DFT results

HgInGaS₄ (Aem2); GGA-PBEsol; volumetric mass density 5.210 g/cm3; mean nearest-neighbor separation 2.359 Å; length of lattice vector a 7.733 Å; lattice parameter b 7.622 Å; c lattice constant 11.10 Å; average distance from the S site to its 3 nearest neighbors 2.444 Å